DFT results

crystal & case & theory & remark & segregation energy from the film's middle (negative if favorable) [eV per N] \\
\hline
slab model of the tetragonal ZrO2 (101) surface (P42/nmc, free-standing, 6 cation layers) & indexed on a 3.6 × 3.6 × 5.2 Å cell, with 2 H2O taken up on each face, doped with 2 N for O and 1 O vacancy per 45 Å² cell, dopants in the outermost cation layer & PBEsol on r2SCAN+rVV10 geometries & the same calculation in r2SCAN+rVV10 missed its lab check & -1.544 \\
a free-standing (10-10) film of 6 cation layers cut from wurtzite (P63mc) ZnO & 2×1 cell, bare, doped with 2 N for O and 1 O vacancy per 34 Å² cell, dopants in the second cation layer & r2SCAN+rVV10 & this method missed its lab check; unsure, as the film's gap is nearly or fully closed in r2SCAN+rVV10 with the dopants in the middle & -0.235 \\
isolated slab with 6 metal-atom layers built from bulk P21/c Hf0.5Zr0.5O2 in the (111) orientation & Hf and Zr in alternate planes, bare, doped with 2 N for O and 1 O vacancy per 49 Å² cell, dopants in the outermost cation layer & r2SCAN+rVV10 & this method missed its lab check & -0.599 \\
free-standing TiO2(110) thin film (rutile, P42/mnm, 6 cation layers) & 2×1 cell, bare, doped with 1 N for O and 1 F for O per 38 Å² cell, dopants in the outermost cation layer & r2SCAN+rVV10 & this method missed its lab check & -0.435 \\